Formula & Case & Theory & Remark & Adsorption energy with surface reaction, referenced to the gas-phase molecule (exothermic negative) [eV] \\
\hline
MoOCl4 adsorbed on Mo(110)-(2×1)-O with 0.5 ML O in threefold hollows & coverage 0.89 per nm², reacted: split into MoOCl3 (on Mo and O) and Cl (on Mo), 1 Mo-Cl bond opened & vdW-DF2 & not checked against measurements; other products may be lower & -2.58 \\
BCl3 on hydroxylated wz-ZnO(10-10) (3.0 terminal OH, 3.0 bridging OH, 3.0 H2O per nm²) & coverage 0.75 per nm², reacted: split into BOHCl2 (with OH from the surface, unbound) and Cl (on Zn), 1 B-Cl bond opened & RPBE-D3//r2SCAN+rVV10 & not checked against measurements; other products may be lower & -1.73 \\
CF3COOH adsorbed on silicon (100)-(2×1) terminated with one H per dimer atom & coverage 0.85 per nm², reacted: 1 of its O on 1 Si, 1 of its C on 1 Si, inserted into a surface bond, and in the surface 1 Si-Si bond opened & rev-vdW-DF2//r2SCAN+rVV10 & not checked against measurements; other products may be lower & -0.94 \\
ZrCl4 on the clean rutile SnO2(110) surface & coverage 0.78 per nm², reacted: split into ZrCl3 (on O and Sn) and Cl (on Sn), 1 Zr-Cl bond opened & RPBE-D3//r2SCAN+rVV10 & not checked against measurements; depends on the slab's thickness; other products may be lower & -3.17 \\
SiH2Cl2 on the bare platinum (111) surface & coverage 0.94 per nm², reacted: split into SiCl2 (on Pt) and 2 × H (on Pt), 2 Si-H bonds opened & rev-vdW-DF2 & the same calculation in r2SCAN+rVV10 missed its lab check & -2.91 \\
HfCl4/fluorinated β-Ga2O3(010) (F_t 2.9 nm⁻², F_br 8.7 nm⁻²) & coverage 0.73 per nm², reacted: split into HfCl3 (on F and Ga) and Cl (on Ga), 1 Hf-Cl bond opened & rev-vdW-DF2//r2SCAN+rVV10 & not checked against measurements; the surface is metastable, as it has a lower form; other products may be lower & -1.94 \\
SiMe3(NMe2) adsorbed on bare β-Si3N4(0001) & coverage 0.67 per nm², reacted: split into SiC4H11N (on N and Si), H (on N) and CH3 (on Si), 1 Si-C and 1 C-H bonds opened & r2SCAN+rVV10 & not checked against measurements; the surface is metastable, as it has a lower form; other products may be lower & -5.45 \\
atomic S adsorbed on α-cristobalite SiO2(101) with 2.4 OSiMe3 and 2.4 OH per nm² & coverage 0.61 per nm², reacted: CH3S (with CH3 from the surface, on Si) & rev-vdW-DF2//r2SCAN+rVV10 & not checked against measurements; one of several forms of this termination; other products may be lower & -3.33 \\
aniline adsorbed on GaN(0001), with OH on three in four of the top Ga atoms and H2O on the rest & coverage 0.95 per nm², reacted: C6H8N (with H from the surface, unbound) & ωB97M-V//r2SCAN+rVV10 & not checked against measurements; the slab has an unscreened polarization field; the surface is metastable, as it has a lower form; other products may be lower & -0.87 \\
XeF2 on a chlorinated rutile TiO2(110) slab with 2.6 terminal and 2.6 bridging Cl per square nanometre & coverage 0.87 per nm², reacted: split into Xe (unbound) and 2 × F (on Ti), 2 Xe-F bonds opened & HSE06-D3//r2SCAN+rVV10 & not checked against measurements; depends on the slab's thickness; other products may be lower & -3.81 \\
SiBr4 adsorbed on bare RuAl(110) & coverage 1.00 per nm², reacted: split into SiBr (on Ru), 2 × Br (on Al and Ru) and Br (on Ru), 3 Br-Si bonds opened & rev-vdW-DF2 & the same calculation in r2SCAN+rVV10 missed its lab check; other products may be lower & -4.83 \\
adsorption structure of TiCl4 on bare, non-hydroxylated m-HfO2(001) & coverage 0.95 per nm², reacted: split into TiCl3 (on Hf and O) and Cl (on Hf), 1 Ti-Cl bond opened & r2SCAN+rVV10 & not checked against measurements; the surface is metastable, as it has a lower form; other products may be lower & -4.24 \\
Si(nPr)Cl3 adsorbed on bare Ru(0001) & coverage 0.99 per nm², reacted: split into SiC3H7Cl2 (on Ru) and Cl (on Ru), 1 Si-Cl bond opened & vdW-DF2 & the same calculation in r2SCAN+rVV10 missed its lab check; other products may be lower & -1.94 \\
MoCl5 adsorbed on the hydroxylated α-Al2O3 (0001) surface (15.3 bridging OH nm⁻²) & coverage 0.73 per nm², reacted: MoOHCl5 (with OH from the surface, unbound) & HSE06-D3//r2SCAN+rVV10 & not checked against measurements; other products may be lower & -1.51 \\
InMe3 adsorbed on bare TiN(111), ending in Ti & coverage 1.08 per nm², reacted: split into InCH3 (on Ti) and 2 × CH3 (on Ti), 2 In-C bonds opened & vdW-DF2 & the same calculation in r2SCAN+rVV10 missed its lab check; the program warned about an electronic state; may include a change of the slab's magnetic state & -4.88 \\
HF* on bixbyite Y2O3(111) fluorinated with 3.1 bridging F per nm² & coverage 0.52 per nm², reacted: split into F (on Y) and H (on O), 1 F-H bond opened & HSE06-D3//r2SCAN+rVV10 & not checked against measurements; other products may be lower & -2.33 \\